First-principles data

fully strained Al0.25Ga0.75N epilayer on GaN(0001), N atom (bonded to 4 Ga at 1.93 to 1.97 Å; 3.2 Å from the defect's centre; 4.2 Å into the GaN from the interface at the Ga face (0001) of GaN) at an N vacancy (charge +1; 4.2 Å into the GaN from the interface at the Ga face (0001) of GaN) in a stack / HSE06 ΔSCF (remark: atoms' shifts narrowly missed their lab check; one small model of the interface; the alloy is an ordered stand-in) / defect-induced shift in the N 1s binding energy of the same atom: 0.40 eV
(OH + H)/Si(100)-(2×1) (one pair per dimer, all OH on one side of the row), N atom (bonded to 2 C and Al; one of 2 alike) of intact adsorbed Al(NMe2)3, coverage 0.85 per nm² / HSE06 ΔSCF on r2SCAN+rVV10 geometries (remark: not checked against measurements; the surface is metastable, as it has a lower form; at best metastable, as a reacted form is lower) / N 1s core-level shift vs. N bonded to 2 C and Al in gaseous tris(dimethylamido)aluminum: -1.76 eV
amorphous InGaZnO4 bearing 6.9 OH groups per square nanometer, N atom (bonded to 2 C and Ga, and to Ga of the surface) of intact adsorbed Ga(NMe2)3, coverage 0.86 per nm² / r2SCAN ΔSCF on r2SCAN+rVV10 geometries (remark: not checked against measurements; one small patch, and a learned potential made the glass; the surface is metastable, as it has a lower form; a bond of the surface opens) / core-level N 1s binding-energy shift (relative to N bonded to 2 C and Ga in gaseous Ga(NMe2)3): 0.57 eV / initial-state part of the N 1s shift (relative to N bonded to 2 C and Ga in gaseous Ga(NMe2)3): 1.65 eV / final-state (screening) part of the N 1s shift (relative to N bonded to 2 C and Ga in gaseous Ga(NMe2)3): -1.08 eV
hydroxylated (-111) facet of m-HfO2 bearing 2.3 terminal and 2.3 bridging OH groups plus 2.3 adsorbed H2O per nm², N atom (bonded to 2 C and Hf, and to Hf of the surface) of intact adsorbed Hf(NEtMe)4, coverage 0.76 per nm² / PBEsol ΔSCF on r2SCAN+rVV10 geometries (remark: not checked against measurements; at best metastable, as a reacted form is lower; a bond of the surface opens) / binding-energy offset of the N 1s photoemission line from that of N bonded to one Hf and 2 C in Hf(NMeEt)4 gas: -0.11 eV
dehydrated amorphous SiO2 surface exposing strained silicon atoms and bearing 1.4 free OH groups per square nanometer, N atom (bonded to 2 C and Zr, and to Si of the surface) of intact adsorbed Zr(NEtMe)4, coverage 0.69 per nm² / HSE06 ΔSCF on r2SCAN+rVV10 geometries (remark: not checked against measurements; one small patch, and a learned potential made the glass; the surface is metastable, as it has a lower form; at best metastable, as a reacted form is lower) / N 1s binding energy shift relative to N bonded to 2 C and Zr in gas-phase TEMAZ: 1.92 eV
β-Si3N4(0001) with 6.0 NH2 and 6.0 NH per nm², N atom (in H8NSi3; bonded to 3 Si) of the adsorbed product of the step N-H* + SiH3(NSi2H6) → N-SiH2(NSi2H6)* + H2, coverage 0.67 per nm² / PBEsol ΔSCF on r2SCAN+rVV10 geometries (remark: not checked against measurements; the product may have lower forms) / N 1s core-level shift with respect to N bound to 3 Si atoms in gaseous SiH3(NSi2H6): -1.66 eV